According to WC, TiVO3 [P1, no. 1] (remark: not the ground state) has a DOS near EF (about ±0.4 eV) of 0.560 states/eV per atom, a DOS spin polarization near EF of 20.26 % and a maximum local spin moment of 1.754 Bohr magnetons. According to PBEsol, the point defect In_Sn in ζ-Cu10Sn3 [P6_3/m, no. 176] (substituted fraction x = 1/6) (remark: doubtful) has a DOS near EF (about ±0.4 eV) of 0.227 states/eV per atom.